DFT results

* orthorhombic Hg₃ZnSeSTe₂ [Amm2, #38]: hybrid DFT (HSE06) formation energy from the elements -0.4 eV atom⁻¹
* tetragonal BeZnSi₂P₄ [I4̄, #82]: hybrid DFT (HSE06) computed energy band gap 2.0 eV
* Ag2SbAlTe4 [I-4]: hybrid DFT (HSE06) cell volume per atom 34 Å³/atom
* orthorhombic Ag₂GaAlO₄ [Pmma, #51]: PET-OMAD-S (machine-learned potential) Hill shear modulus 53.55 GPa, Hill Young's modulus E_H 144.1 GPa, Poisson's ratio (Voigt–Reuss–Hill average) 0.345, longitudinal sound velocity v_l (polycrystalline) 5.762 km s⁻¹, transverse elastic wave velocity in the polycrystal 2.801 km s⁻¹, Debye temperature (elastic) 415.7 K